Simulation summary

Compound	System	Functional	Remark	Result
SiH₂I₂* → SiH₂I* + I* on the Si-terminated tetragonal MoSi₂(112) surface with 9.7 CO/nm² preadsorbed	1.24 nm² cell	optB88-vdW//rev-vdW-DF2	the same calculation in rev-vdW-DF2 missed its lab check on clean surfaces' barriers; the layer has a lower arrangement that the search missed; the barrier may be too high, as the path starts above the reactants' lowest state; the surface itself rearranges; counts from the reactant's rearranged layer; the top may be too high, as its layer is in a higher form than the reactant's; may include a further rebuilding of the surface	energy of the transition state relative to the gas-phase reactant 1.22 eV
elementary step CH₃CH₂OH* → CH₃CH₂O* + H* on CH₂CHCHCH₂-covered Ru(0001) with 2.0 preadsorbed CH₂CHCHCH₂ per nm²	1.02 nm² cell	RPBE//rev-vdW-DF2	any barrier to entering the layer is left out	energy of the transition state relative to the gas-phase reactant 0.90 eV
surface reaction CH₃CH(CH₃)OH(ad) → CH₃CH(CH₃)O(ad) + H(ad) on ethylbenzene-modified Mo(110) (1.7 molecules nm⁻²)	1.75 nm² cell, PhEt: ethylbenzene	optB88-vdW//rev-vdW-DF2	the same calculation in rev-vdW-DF2 missed its lab check on clean surfaces' barriers; the search may have missed a lower arrangement of the layer; any barrier to entering the layer is left out	energy of the transition state relative to the gas-phase reactant -0.65 eV
cleavage of SiHCl₃* into SiHCl₂* and Cl* on the (100) face of Co/Si-terminated CoSi predosed with 1.3 iPr-amd per square nanometre	1.56 nm² cell, iPr-amd: N,N'-diisopropylacetamidinate	RPBE//rev-vdW-DF2	any barrier to entering the layer is left out; the saddle is mainly another motion than the bond's breaking	energy of the transition state relative to the gas-phase reactant 1.30 eV
reaction SiCl3N(C(CH3)(NCH3))(CH3)* → Me-amd* + SiCl3* on Sc/Si-terminated ScSi(010) (axes c < a < b)	Me-amd: N,N'-dimethylacetamidinate	RPBE//rev-vdW-DF2	only an estimate, as no saddle converged; a reactant or product has no intact minimum	energy of the transition state relative to the gas-phase reactant -0.15 eV
reaction Rh(C2H4)2(acac)* → Rh(C2H4)(acac)* + C2H4* on Rh(111) precovered with 1.3 acac per nm²	1.57 nm² cell, acac: acetylacetonate	RPBE//rev-vdW-DF2	DFT didn't follow the whole path	energy of the transition state relative to the gas-phase reactant 1.64 eV
reaction Al(CH3)2Cl* → Al(CH3)2* + Cl* on Al-terminated θ-CuAl2(001) precovered with 2.2 hfac per nm²	1.83 nm² cell, hfac: hexafluoroacetylacetonate	RPBE//rev-vdW-DF2	the layer has a lower arrangement that the search missed; the surface itself rearranges; counts from the reactant's rearranged layer; the top may be too high, as its layer is in a higher form than the reactant's; the search may have missed a lower arrangement of the layer; any barrier to entering the layer is left out	energy of the transition state relative to the gas-phase reactant 1.48 eV
cleavage of SiH₂I₂* into SiHI₂* and H* on the (111) face of Ni/Si-terminated NiSi predosed with 1.3 iPr-amd per square nanometre	1.54 nm² cell, iPr-amd: N,N'-diisopropylacetamidinate	r2SCAN+rVV10//rev-vdW-DF2	the same calculation in rev-vdW-DF2 missed its lab check on clean surfaces' barriers; any barrier to entering the layer is left out; the top lies below the separated reactants or products	energy of the transition state relative to the gas-phase reactant -0.75 eV
reaction Ti(N(CH3)2)3(Cp)* → Ti(CH3NCH2)(N(CH3)2)2(Cp)* + H* on Si-terminated C54-TiSi2(111) precovered with 8.8 Cl per nm²	1.82 nm² cell	rev-vdW-DF2	this method missed its lab check on clean surfaces' barriers; the surface itself rearranges; counts from the reactant's rearranged layer; may include a further rebuilding of the surface; any barrier to entering the layer is left out; only an estimate, as no saddle converged	energy of the transition state relative to the gas-phase reactant -0.44 eV
reaction Ir(hfac)(CO)2* → Ir(hfac)(CO)* + CO* on Ir(211) precovered with 7.7 CO per nm²	1.82 nm² cell, hfac: hexafluoroacetylacetonate	rev-vdW-DF2	this method missed its lab check on clean surfaces' barriers	energy of the transition state relative to the gas-phase reactant -1.23 eV; energy of the transition state less that on the clean surface, both relative to the gas 2.95 eV
reaction Sc(acac)3* → Sc(CH3C(O)CHC(CH2)O)(acac)2* + H* on Al/Sc-terminated Al3Sc(111) precovered with 6.9 H per nm²	2.03 nm² cell, acac: acetylacetonate	optB88-vdW//rev-vdW-DF2	the same calculation in rev-vdW-DF2 missed its lab check on clean surfaces' barriers; the search may have missed a lower arrangement of the layer; any barrier to entering the layer is left out	energy of the transition state relative to the gas-phase reactant -1.54 eV
elementary step AlI₃* → AlI₂* + I* on RhAl(110) (Al/Rh termination, Rh precoverage 15.8 nm⁻²)	1.01 nm² cell	optB88-vdW//rev-vdW-DF2	the same calculation in rev-vdW-DF2 missed its lab check on clean surfaces' barriers; the surface itself rearranges	energy of the transition state relative to the gas-phase reactant -4.54 eV
decomposition of adsorbed CH₄ to adsorbed CH₃ and adsorbed H on silicon-terminated NbSi₂(10-12) with 15.6 preadsorbed silicon atoms per square nanometer	1.53 nm² cell	r2SCAN+rVV10//rev-vdW-DF2	the same calculation in rev-vdW-DF2 missed its lab check on clean surfaces' barriers; the layer has a lower arrangement that the search missed; the layer is metastable	energy of the transition state relative to the gas-phase reactant 1.73 eV; energy of the transition state less that on the clean surface, both relative to the gas 0.89 eV
the reaction SiH3N(CH3)2* → N(CH3)2* + SiH3* on Si-terminated PtSi(011) (axes b < a < c) precovered with 3.8 CH2CHCH2 per nm²	1.58 nm² cell	r2SCAN+rVV10//rev-vdW-DF2	the same calculation in rev-vdW-DF2 missed its lab check on clean surfaces' barriers; any barrier to entering the layer is left out	energy of the transition state relative to the gas-phase reactant -0.20 eV
the reaction SiH3N(CH3)2* → SiH2N(CH3)2* + H* on Si-terminated CoSi2(111) precovered with 1.8 PF3 per nm²	1.12 nm² cell	RPBE//rev-vdW-DF2	any barrier to entering the layer is left out	energy of the transition state relative to the gas-phase reactant 0.79 eV
reaction Si3H8* → SiH3SiH2* + SiH3* on Ni-terminated δ-Ni2Si(100) (axes b < a < c) precovered with 5.7 CO per nm²	1.05 nm² cell	rev-vdW-DF2	this method missed its lab check on clean surfaces' barriers; the barrier may be too high, as the path starts above the reactants' lowest state	energy of the transition state relative to the gas-phase reactant -0.53 eV
elementary step Si₃H₈* → SiH₃SiH₂SiH₂* + H* on the Si-terminated (210) surface of HfSi (cell with b < c < a)	-	rev-vdW-DF2	this method missed its lab check	energy of the transition state relative to the gas-phase reactant -2.28 eV
Ta(CH₃)₃Cl₂* → Ta(CH₃)₃Cl* + Cl* on Ta-precovered, Si-terminated TaSi₂(10-12) (17.7 Ta/nm²)	1.53 nm² cell	rev-vdW-DF2	this method missed its lab check on clean surfaces' barriers; the layer has a lower arrangement that the search missed; the barrier may be far too high, as the path may not begin at the reactant's lowest pose; the surface itself rearranges	energy of the transition state relative to the gas-phase reactant -4.89 eV; energy of the transition state less that on the clean surface, both relative to the gas -3.88 eV
the reaction Rh(CH2CHCH2)(CO)2* → Rh(CO)2* + CH2CHCH2* on Si-terminated MnP-type RhSi(011) (axes b < a < c) precovered with 7.6 I per nm²	1.58 nm² cell	rev-vdW-DF2	this method missed its lab check on clean surfaces' barriers; the surface itself rearranges; the layer rearranges into a higher form than its reference, and a lower one may exist; only an estimate, as no saddle converged	energy of the transition state relative to the gas-phase reactant 1.73 eV
the reaction Al(CH3)2Cl* → Al(CH3)2* + Cl* on Al-terminated Al3Ti(110) precovered with 8.6 CH3 per nm²	1.4 nm² cell	optB88-vdW//rev-vdW-DF2	the same calculation in rev-vdW-DF2 missed its lab check on clean surfaces' barriers; the layer has a lower arrangement that the search missed; the saddle has no imaginary mode on a rigid slab; the surface itself rearranges; the layer rearranges into a lower form than its reference; the layer is metastable; a reactant or product has no intact minimum	energy of the transition state relative to the gas-phase reactant 2.75 eV